Calculated properties

r2SCAN with HSE06 band edges run on N-terminated diamond(001) with a RhSi overlayer (remark: this method failed its lab check) finished: φBn = 3.07 eV, φBp = 2.23 eV
r2SCAN+rVV10 with HSE06 band edges run on CoSi(110) (P213)/Lu2WO6(001) (P2/c) stack (remark: this method failed a lab check: a barrier's change between two metals on one substrate) finished: φBn = 0.87 eV, φBp = 3.87 eV